Calculated properties

Ga₂TeSe in P3̄m1, 2D slab, 1-layer-thick film; r2SCAN+D3(BJ) (remark: doubtful); IP: 5.7 eV
Mg₂Pt₃O₈ (magnesium platinum oxide) in R3̄m, (0001) surface plane, film 9.7 angstroms in thickness; HSE06@PBE; IP: 8.3 eV